rev-vdW-DF2 predicts that CH3C(CH2)N/Ni(111) (remark: this method missed its lab check) has a formation energy (against CH4(g), NH3(g) and H2(g)) of 2.41 eV. hybrid DFT (HSE06) predicts that O_i point defect near the interface of a-HfO2 on a-InGaZnO4 (amorphous InGaZnO4 layer, 1.4 Å away from interface 1, bonded to 1 oxygen when the charge is +2, and to 1 gallium and 3 zinc when it is -2, Fermi level at the top of the valence band of amorphous InGaZnO4, with respect to O2 molecules) (remark: one site in one model; the defect moves or rebonds away from this site; not checked against measurements) has a formation energy (charge 0) of 0.59 eV. RPBE//rev-vdW-DF2 gives adsorbed Al(N(CH3)2)F on RuAl(100) with Al termination (remark: the same calculation in rev-vdW-DF2 missed its lab check) a formation energy (against Al(s), CH4(g), NH3(g), HF(g) and H2(g)) of 0.19 eV. optB88-vdW//rev-vdW-DF2 predicts that SiHCH3/Co(0001) (remark: the same calculation in rev-vdW-DF2 missed its lab check) has a formation energy (against CH4(g), SiH4(g) and H2(g)) of -1.11 eV. hybrid DFT (HSE06) gives N on O's site in amorphous In-Ga-Zn oxide (In:Ga:Zn = 1:2:1) (at an O site originally bonded to Zn at 1.93 Å, Zn at 1.94 Å, Zn at 2.01 Å, Ga at 2.02 Å, Fermi level at the conduction band minimum, against ½N2 and ½O2) (remark: a learned potential made the glass; not checked against measurements, and a related check on crystals missed; a single hole may be bound too weakly; one site in one model) a formation energy (charge 0) of 4.98 eV. r²SCAN+rVV10//rev-vdW-DF2 predicts that CHCO/Mo(111) (remark: the same calculation in rev-vdW-DF2 missed its lab check) has a formation energy (against CH4(g), H2O(g) and H2(g)) of 1.20 eV. hybrid DFT (HSE06) gives an N vacancy close to the Si3N4/GaN interface for the two polar orientations of GaN (GaN(000-1)/a-Si3N4, N face, interface 2, 5.3 Å into a-Si3N4, site coordinated by 3 Si, Fermi energy at the GaN valence-band edge, vs. N2 molecules) (remark: one site in one model; includes a wider rearrangement of the stack; the defect moves or rebonds away from this site; not checked against measurements) a formation energy (charge +1) of 0.80 eV. optB88-vdW//rev-vdW-DF2 gives Ni(PF3)2 adsorbed on the Ni/Si-terminated NiSi(111) surface (remark: the same calculation in rev-vdW-DF2 missed its lab check) a formation energy (against Ni(s), HF(g), PH3(g) and H2(g)) of -5.60 eV. RPBE//rev-vdW-DF2 gives CH3CC adsorbed on Si-terminated CoSi2(111) (remark: the same calculation in rev-vdW-DF2 missed its lab check) a formation energy (against CH4(g) and H2(g)) of 4.50 eV. optB88-vdW//rev-vdW-DF2 gives cyclo[CCCH2CH2CCH(O)CH2CH2]* on Ir(211) (remark: the same calculation in rev-vdW-DF2 missed its lab check) a formation energy (against H2O(g), CH4(g) and H2(g)) of 6.81 eV. HISS predicts that an S vacancy near the interface of h-BN on monolayer MoS2 (1.5 Å into the monolayer MoS2 from interface 2, at a site bonded to 3 Mo, Fermi level at the VBM of monolayer MoS2, against orthorhombic S8) (remark: one site in one model; not converged with the cell's size; not checked against measurements) has a formation energy (charge -2) of 6.57 eV. rev-vdW-DF2 predicts that CHCHCHCHCHCHO/Rh(111) (remark: this method missed its lab check) has a formation energy (against CH4(g), H2O(g) and H2(g)) of 5.13 eV. hybrid DFT (HSE06) gives O vacancy in a-In2O3 (average over sites, Fermi energy at the conduction band bottom, with respect to ½O2) (remark: a learned potential made the glass; not checked against measurements; some of its traps are shallow in r2SCAN, and may ionise in a larger cell) a formation energy (charge 0) of 3.22 eV. optB88-vdW//rev-vdW-DF2 predicts that Al(CH3)F adsorbed on Al/Ni-terminated NiAl(110) (remark: the same calculation in rev-vdW-DF2 missed its lab check) has a formation energy (against Al(s), CH4(g), HF(g) and H2(g)) of -2.29 eV. r²SCAN+rVV10//rev-vdW-DF2 gives CH3CCH2 adsorbed on the (110) facet of Al3Ti with Al as the terminating layer (remark: the same calculation in rev-vdW-DF2 missed its lab check) a formation energy (against CH4(g) and H2(g)) of 3.17 eV. r²SCAN+rVV10//rev-vdW-DF2 gives the SiHN(C(CH3)(NCH3))(CH3) adsorbate on the Cu(111) slab (remark: the same calculation in rev-vdW-DF2 missed its lab check) a formation energy (against CH4(g), NH3(g), SiH4(g) and H2(g)) of 3.66 eV. DFT (r2SCAN) gives interstitial F in amorphous In-Ga-Zn-O with an In:Ga:Zn atomic ratio of 10:1:1 (average over sites, Fermi energy at the conduction band bottom, with respect to ½F2) (remark: a learned potential made the glass; not checked against measurements) a formation energy (charge -1) of -2.87 eV. rev-vdW-DF2 predicts that cyclo[C(CH2CH3)CH2CH2CH2CH2]* on Ru(10-11) (remark: this method missed its lab check) has a formation energy (against CH4(g) and H2(g)) of 4.25 eV. RPBE//rev-vdW-DF2 predicts that Ni(cyclo[CCHCHCHCH])(NO) adsorbed on Si-terminated NiSi2(111) (remark: the same calculation in rev-vdW-DF2 missed its lab check) has a formation energy (against Ni(s), CH4(g), NH3(g), H2O(g) and H2(g)) of 9.49 eV. HSE06 (relaxed in HSE06) gives substitutional Cl on the O site in amorphous In-Ga-O (In:Ga = 2:1) (replacing O that was bonded to In at 2.08, 2.14, 2.15 and 2.40 Å, Fermi energy at the conduction band edge, with respect to ½Cl2 and ½O2) (remark: a learned potential made the glass; not checked against measurements; one site in one model) a formation energy (charge +1) of 2.31 eV. RPBE//rev-vdW-DF2 predicts that CH3C adsorbate on PtSi(011) with Si termination, indexed with axes b < a < c (remark: the same calculation in rev-vdW-DF2 missed its lab check; the surface itself rearranges) has a formation energy (against CH4(g) and H2(g)) of 3.07 eV. r²SCAN+rVV10//rev-vdW-DF2 gives SiBrI/ScSi(010) (Sc/Si-terminated, axis convention c < a < b) (remark: the same calculation in rev-vdW-DF2 missed its lab check; some starts fell apart, so it may be short-lived) a formation energy (against HBr(g), SiH4(g), HI(g) and H2(g)) of -3.38 eV. optB88-vdW//rev-vdW-DF2 predicts that SiBr2N(CH3)2 on the Si-terminated C49-TiSi2(021) surface (a < c < b) (remark: the same calculation in rev-vdW-DF2 missed its lab check; some starts fell apart, so it may be short-lived) has a formation energy (against CH4(g), NH3(g), SiH4(g), HBr(g) and H2(g)) of -1.45 eV. HSE06 (relaxed in HSE06) gives an H-occupied O vacancy in amorphous In-Zn oxide with In:Zn = 1:1 (mean over sites, EF = Ec, versus ½O2 and ½H2) (remark: a learned potential made the glass; not checked against measurements) a formation energy (charge +1) of 2.60 eV.